When trigonal Sr2MgNiIn6 in P-3m1, #164 is calculated with SevenNet-0 (machine-learned potential), the K0 is 39 GPa. When FeNiZn2 in P4/mmm is calculated with r²SCAN, the a is 2.613 Å and the c lattice constant is 7.098 Å. We ran r2SCAN+D3(BJ) on monoclinic TiSbSe4 in C2/m, #12 and found that its DOS within ~0.2 eV of EF is 0.346 states/eV per atom. When a sheet of Sb2AsS2 in C2/m (2 layers) is calculated with HISS+SOC (remark: doubtful: this k-mesh is coarse for a metal), the ionization energy is 4.9 eV. We ran HSE on GaSc2N3 in Imm2 and found that its calculated energy band gap is 3.9 eV. We ran MS-PBEl on triclinic CsNiAs in P-1, #2 and found that its DOS within ~0.4 eV of EF is 0.567 states/eV per atom. When monoclinic Ti3InN in C2/m, #12 is calculated with OFR2, the DOS within ~0.2 eV of EF is 0.653 states/eV per atom. We ran GGA-PBEsol on a (101)-oriented surface of tetragonal Rb2OsO4 in I-42m, #121 (15.2 Å thin film) and found that its ionization energy is 4.0 eV. When an Ag atom occupying a Mg lattice site (Ag_Mg) in rhombohedral MgSc2SnO6 in R3, #146 (substituted fraction x = 1/4) is calculated with r²SCAN, the total spin magnetic moment of the cell is 1 Bohr magnetons and the largest single-site spin moment (m_max) is 0.442 Bohr magnetons. When a neutral Ca self-interstitial (Ca_i) in rhombohedral Ca2Ir3O8 in R-3m, #166 (26 atoms per supercell, pure elements as reference) is calculated with PET-OMat-S (machine-learned potential), the E_f is -2.2 eV. When tetragonal CaPd2Zn2 in P4/mbm, #127 is calculated with r²SCAN, the DOS within ~0.4 eV of EF is 0.323 states/eV per atom. When a Ce atom occupying a La lattice site (Ce_La) in rhombohedral Ba2LaTaO6 in R-3, #148 (substituted fraction x = 1/4) is calculated with MVS, the total spin magnetic moment of the cell is 0.993 Bohr magnetons and the largest single-site spin moment (m_max) is 1.085 Bohr magnetons. We ran r²SCAN on Hf6InGaN in F-43m and found that its formation energy from the elements is -0.6 eV atom⁻¹. When Au substituting for Ag in Zr2Ag in I4/mmm (1 in 9) is calculated with r²SCAN, the DOS within ~0.4 eV of EF is 0.653 states/eV per atom. We ran GGA-PBEsol on monoclinic HgGa2Se2 in C2/m, #12 and found that its formation energy from the elements is -0.4 eV atom⁻¹. We ran DFT-LDA on a (11-20)-oriented surface of trigonal CaSn2Te3 in P-3m1, #164 (6.7 Å thin film) and found that its ionization energy is 4.5 eV. When trigonal Ti6AlPb in P-3m1, #164 is calculated with HSE, the DOS within ~0.4 eV of EF is 0.600 states/eV per atom. When Zr substituting for Y (site 2 of 3) in Y5Ge2O12 in C2/m (1 in 10) is calculated with HSE (remark: doubtful: the average over energy may be far from the value at the Fermi level itself, and can even change the other way), the DOS within ~0.4 eV of EF is 0.495 states/eV per atom. When a (0001)-oriented surface of hexagonal MoRu2 in P63/mmc, #194 (19.6 Å thin film) is calculated with HSEsol (remark: doubtful: it includes the strain energy of another functional's geometry), the surface energy per unit area is 2.4 J/m2. We ran rVV10 on a Mo atom occupying a Hg lattice site (Mo_Hg) in cinnabar-type HgSe (substituted fraction x = 1/12) (remark: doubtful: the moment doesn't fit the electron count, so bands are partly filled on this k-mesh) and found that its calculated E_gap (HOMO-LUMO) is 0.000 eV. We ran r²SCAN on a neutral Al-site vacancy (V_Al) (site 3 of 3) in tetragonal La2AgCu3Al4 in P-4m2, #115 (30-atom simulation cell) and found that its average displacement of first-nearest-neighbor atoms away from the defect site is -0.101 Å and its maximum displacement of a host atom from its unrelaxed position is 0.423 Å. When a thin film exposing the (001) face of MgYPd (with a thickness of about 13 Å, orientation given in the ordered crystal's own axes) is calculated with r²SCAN, the work function is 3.1 eV. When a Pb atom occupying a Cu lattice site (Pb_Cu) in trigonal Cu2Al3 in P-3m1, #164 (substituted fraction x = 1/12) is calculated with BLYP, the DOS within ~0.4 eV of EF is 0.294 states/eV per atom. We ran GGA-PBEsol on NpCl4 in I41/amd (remark: doubtful) and found that its calculated energy band gap is 0.0 eV.